Simulation summary

Within HSE06, Ge hopping along B(for Si⁰)-Si³⁺-O at a Si(001)/SiO2 interface, model A (entry 25: Si-Si 2.34 Å, Si-O-Si 140°) is found to have a ΔE of the hop of -0.460 eV.